{"formula": "PtPdSe3S", "sg": "P21", "case": "+1.5% uniaxial strain along [010]", "xc": "HSE06@PBE", "calculated smallest direct gap [eV]": 1.362}